Computed values

Q: What does r²SCAN+SOC give for Sr4Se2BrCl3 (No. 8)?
A: The formation energy is -2.58 eV/atom.